La2CuAu (space group Amm2)
functional: DFT-PBEsol
phonon-limited resistivity at 300 K: 63.0 μΩ cm

Ag2CdTiTe4 (space group I-42m)
functional: TM
hole mass (harmonic mean over directions): 0.716 m_e

tantalum tetraboride (space group P63/mmc)
functional: hybrid DFT (HSE06)
volume: 8.7 Å³/atom

WRe2S5Te (space group P3m1)
functional: r2SCAN+D3(BJ)+SOC
remark: doubtful
net magnetic moment: 0.10 μB/atom